DFT results

With r2SCAN+rVV10, we obtain for VCu3 (Fm-3m, cubic) a formation energy of 0.2 eV/atom.
With SG4, we obtain for Mg3Cd2HgSe6 (P3m1, trigonal) a formation energy of -0.8 eV/atom.
Calculations on SnSe2 (I4/mcm, tetragonal) with SevenNet-l3i5 (machine-learned potential) (remark: doubtful: it includes the strain energy of another functional's geometry) yield a formation energy of -0.2 eV/atom. Measurements on SnSe2 (P-3m1) find a formation enthalpy of -124.7 kJ/mol, or -0.4308 eV/atom (298 K).
Calculations on ordered LiIn0.5Al0.5STe0.5Se0.5 (P1, triclinic) with DFT (PBEsol) yield a formation energy of -0.9 eV/atom.
Calculations on CsHgTlCl6 (P312, trigonal) with AM05 (remark: doubtful: it includes the strain energy of another functional's geometry) yield a formation energy of -0.9 eV/atom.
With r2SCAN meta-GGA, we obtain for SrAg6Si2 (P4/mmm, tetragonal) a formation energy of -0.2 eV/atom.
With DFT-LDA, we obtain for Pb2InNbO6 (Fm-3m, cubic) (remark: doubtful: it includes the strain energy of another functional's geometry) a formation energy of -2.0 eV/atom.
With SG4, we obtain for As2S7 (P-1) (remark: doubtful: it includes the strain energy of another functional's geometry) a formation energy of 0.1 eV/atom.
With DFT-LDA, we obtain for C10H8Br2F2Sb2Pt (P-1, triclinic) (remark: doubtful: it includes the strain energy of another functional's geometry) a formation energy of 0.0 eV/atom.
With r2SCAN meta-GGA, we obtain for GeO2 (C2/m) a formation energy of -1.7 eV/atom. When GeO2 (phase not stated) is measured, the formation enthalpy is -538 kJ/mol (298 K).
Calculations on K2TeO4 (I4/mmm, tetragonal) with RPA@r2SCAN (remark: doubtful: it includes the strain energy of another functional's geometry) yield a formation energy of -1.6 eV/atom.
Calculations on Co4PdFe (Pmm2, orthorhombic) with MACE-MPA-0 (machine-learned potential) yield a formation energy of 0.0 eV/atom.
Calculations on BaMg2P2 (I4/mmm, tetragonal) with DFT-LDA (remark: doubtful: it includes the strain energy of another functional's geometry) yield a formation energy of -0.9 eV/atom.
With DFT (PBEsol), we obtain for CaPdO3 (P63/mmc, hexagonal) a formation energy of -1.4 eV/atom.
Calculations on AuAlSe2 (R3m, rhombohedral) with PBEsol+D3(BJ) yield a formation energy of -0.2 eV/atom.
Calculations on CrPd9Au2 (I4/mmm) with MACE-MPA-0 (machine-learned potential) yield a formation energy of -0.1 eV/atom.
Calculations on Zr2CoNiSb2 (P-4m2, tetragonal) with DFT (PBEsol) yield a formation energy of -0.7 eV/atom.
Calculations on La2Li3AlGe4 (P-4m2, tetragonal) with r2SCAN meta-GGA yield a formation energy of -0.7 eV/atom.
Calculations on ordered Hf0.75Zr0.25Ru (Fmmm, orthorhombic) with r2SCAN meta-GGA yield a formation energy of -0.8 eV/atom.
Calculations on BeCu2ZrS4 (Ama2, orthorhombic) with r2SCAN meta-GGA yield a formation energy of -1.0 eV/atom.
Calculations on Ca2LaPt2PdSn3 (Amm2) with vdW-DF-cx (remark: doubtful: it includes the strain energy of another functional's geometry) yield a formation energy of -0.9 eV/atom.
Calculations on Pb3Zn4S3Te4 (R3m, rhombohedral) with PET-OMat-S (machine-learned potential) yield a formation energy of -0.4 eV/atom.
With HSE06 hybrid DFT, we obtain for Ta4Cr2C3 (P3m1, trigonal) a formation energy of -0.2 eV/atom.
Calculations on Ga2Sn4BiAs (Aem2, orthorhombic) with DFT-LDA (remark: doubtful: it includes the strain energy of another functional's geometry) yield a formation energy of 0.0 eV/atom.